DFT results

Cu1 La3 Ni1 (space group #63) by DFT-HSE06 (remark: doubtful: the cell and its end members may not have kept one structure) → mixing enthalpy with respect to I4/mmm La$_{3}$Cu$_{2}$ and I4/mmm La$_{3}$Ni$_{2}$ 7.614 meV atom⁻¹